Relaxed structures from a DFT study of O on N's site next to interstitial H in BN (P63/mmc); at the measured lattice

They can include metastable forms, forms that only their symmetry keeps from distorting, and reference structures, such as a clean host or a free molecule. Many lattices were held, and may come from another functional. Learned potentials proposed many of the starting structures, and made any amorphous part.

A supercell with the defect (84 B, 1 H, 83 N and 1 O atoms, charge +1, net moment 1 μB), relaxed in HSE06:
169
Lattice="-8.764 6.5056 -6.661 -8.764 6.5056 6.661 8.764 6.5056 -6.661" pbc="T T T"
B -1.285 12.323 -11.874
O 0.036 11.561 -11.595
N -1.242 13.757 -11.63
B -6.262 9.397 -8.332
B -3.759 9.395 -8.326
B -1.255 9.394 -8.327
B 1.251 9.394 -8.328
B 3.756 9.396 -8.334
N -5.01 10.118 -8.326
N -2.506 10.117 -8.33
N -0.001 10.118 -8.339
N 2.503 10.118 -8.331
B -5.01 11.564 -8.325
B -2.507 11.563 -8.328
B -0.003 11.564 -8.325
N -6.261 12.287 -8.323
N -3.757 12.286 -8.326
N -1.253 12.286 -8.331
B -6.259 13.732 -8.327
B -3.756 13.732 -8.324
B -1.254 13.732 -8.328
N -5.009 14.455 -8.324
N -2.505 14.454 -8.326
B -5.006 15.899 -8.328
N -6.26 16.623 -8.334
N -6.26 5.069 -4.967
N -3.753 5.074 -4.996
N -1.248 5.074 -5.003
N 1.256 5.075 -4.995
N 3.759 5.074 -4.971
N 6.26 5.065 -4.968
B -7.469 5.807 -4.956
B -4.994 5.799 -4.986
B -2.497 5.798 -5.002
B 0.004 5.798 -5.001
B 2.505 5.798 -4.986
B 5.002 5.798 -4.97
N -7.517 7.227 -4.983
N -5.006 7.239 -4.995
N -2.5 7.242 -5.003
N 0.005 7.243 -5.003
N 2.51 7.244 -4.994
N 5.015 7.242 -4.987
B -8.762 7.976 -4.971
B -6.251 7.963 -4.992
B -3.748 7.966 -5.003
B -1.247 7.966 -5.006
B 1.256 7.967 -5.001
B 3.758 7.968 -4.992
B 6.259 7.974 -4.971
N -8.758 9.41 -4.97
N -6.258 9.404 -4.996
N -3.752 9.409 -5.007
N -1.248 9.411 -5.009
N 1.257 9.412 -5.006
N 3.762 9.412 -4.994
B -10.013 10.136 -4.975
B -7.505 10.134 -4.985
B -5.003 10.13 -5.004
B -2.499 10.133 -5.011
B 0.005 10.134 -5.01
B 2.508 10.135 -5.002
N -10.01 11.58 -4.987
N -7.507 11.578 -4.992
N -5.005 11.576 -5.005
N -2.5 11.579 -5.01
N 0.005 11.58 -5.008
B -8.759 12.298 -4.989
B -6.254 12.298 -4.999
B -3.752 12.3 -5.009
B -1.247 12.303 -5.013
N -8.758 13.75 -4.989
N -6.256 13.747 -4.995
N -3.753 13.747 -5.006
N -1.248 13.748 -5.009
B -10.008 14.467 -4.987
B -7.505 14.46 -4.983
B -5.001 14.466 -4.999
B -2.499 14.47 -5.009
N -10.003 15.932 -4.981
N -7.506 15.921 -4.966
N -5.004 15.916 -4.992
B -8.749 16.6 -4.954
B -6.244 16.632 -4.973
B -2.506 2.896 -1.689
B -0.001 2.897 -1.688
N -3.757 3.614 -1.674
N -1.254 3.615 -1.68
N 1.25 3.614 -1.672
B -6.261 5.058 -1.666
B -3.758 5.061 -1.667
B -1.254 5.062 -1.671
B 1.251 5.061 -1.667
N -7.514 5.78 -1.678
N -5.01 5.782 -1.666
N -2.506 5.783 -1.667
N -0.002 5.783 -1.666
B -7.514 7.228 -1.666
B -5.011 7.227 -1.667
B -2.507 7.228 -1.673
B -0.001 7.228 -1.672
N -8.766 7.949 -1.669
N -6.263 7.95 -1.668
N -3.759 7.95 -1.673
N -1.254 7.952 -1.676
N 1.251 7.95 -1.669
B -11.268 9.395 -1.663
B -8.766 9.396 -1.663
B -6.264 9.395 -1.669
B -3.763 9.393 -1.689
B -1.255 9.394 -1.7
B 1.256 9.392 -1.685
N -12.521 10.118 -1.663
N -10.018 10.118 -1.663
N -7.514 10.118 -1.666
N -5.011 10.118 -1.68
N -2.507 10.118 -1.708
N 0 10.119 -1.699
B -15.019 11.562 -1.684
B -12.52 11.563 -1.664
B -10.018 11.563 -1.661
B -7.515 11.564 -1.666
B -5.015 11.562 -1.689
B -2.523 11.556 -1.734
B 0.013 11.556 -1.732
N -13.773 12.286 -1.668
N -11.27 12.286 -1.662
N -8.766 12.287 -1.663
N -6.262 12.287 -1.674
N -3.759 12.286 -1.712
N -1.254 12.288 -1.719
B -13.773 13.732 -1.67
B -11.27 13.731 -1.663
B -8.766 13.731 -1.664
B -6.262 13.732 -1.672
B -3.759 13.734 -1.704
B -1.254 13.753 -1.734
N -15.027 14.455 -1.675
N -12.522 14.454 -1.665
N -10.018 14.455 -1.666
N -7.513 14.455 -1.668
N -5.008 14.455 -1.68
N -2.505 14.458 -1.712
H -1.25 12.298 0.094
N -2.499 2.908 1.691
B -3.753 3.632 1.677
N -6.254 5.075 1.658
N -3.749 5.077 1.67
B -7.506 5.798 1.653
B -5.003 5.798 1.664
B -2.498 5.798 1.672
N -7.507 7.243 1.655
N -5.001 7.243 1.667
N -2.494 7.247 1.672
B -8.759 7.966 1.653
B -6.255 7.966 1.663
B -3.752 7.963 1.678
N -11.264 9.411 1.656
N -8.759 9.412 1.657
N -6.255 9.412 1.669
N -3.75 9.41 1.691
B -12.511 10.133 1.663
B -10.011 10.134 1.656
B -7.508 10.135 1.664
B -5.007 10.134 1.684
B -2.511 10.13 1.691
N -7.513 5.78 4.963
B -7.512 7.23 4.962
N -8.766 7.952 4.953
